[r2SCAN+SOC] Ir5V [Cmmm], (100) surface, 7.6 Å thin film (remark: doubtful: it includes the strain energy of another functional's geometry): γ_surf = 3.35 J/m²
[WC] Cu8Sn [I4/mmm], (001) surface, 5.6 Å thin film (remark: doubtful: it includes the strain energy of another functional's geometry): γ_surf = 1.81 J/m²
[DFT-HSE06] MgCu5 [R32], (10-10) surface, 6.5 Å film (remark: doubtful: it includes the strain energy of another functional's geometry): γ_surf = 1.34 J/m²
[DFT-PBEsol] Ni3GeSi [P-6m2], (11-20) surface, 9.5 Å film: γ_surf = 1.80 J/m²
[BEEF-vdW] GeMnRhTi [F-43m], (110) surface, 8.4 Å thin film (remark: doubtful: it includes the strain energy of another functional's geometry): γ_surf = 1.85 J/m²
[DFT (LDA)] AlIn2NP2 [Imm2], (100) surface, 9.4 Å thin film (remark: doubtful: it includes the strain energy of another functional's geometry): γ_surf = 0.68 J/m²
[PET-OMat-S (machine-learned potential)] LaSnZr2 [Cmcm], (001) surface, 8.8 Å thin film: γ_surf = 1.21 J/m²
[MACE-MPA-0 (machine-learned potential)] AuBaIn3 [I4mm], (100) surface, 4.7 Å thin film: γ_surf = 0.53 J/m²